Simulation summary

We ran PBEsol on HSE06 geometries on a N interstitial in β-Si3N4 (P6_3/m) (charge +2, spin 1/2, about Cs symmetry, nucleus: N with 1 N at 1.17 Å and 2 Si at 1.94 Å, part of the defect, 1.17 Å from the atom with the most spin) and found that its isotropic ¹⁴N hyperfine coupling a is -4.76 MHz, its axial ¹⁴N hyperfine coupling b (A∥ = a + 2b) is 8.62 MHz, its quadrupole coupling eQVzz/h of ¹⁴N is 2.58 MHz and its net spin on the atom (in its Voronoi cell) is 0.133 electrons.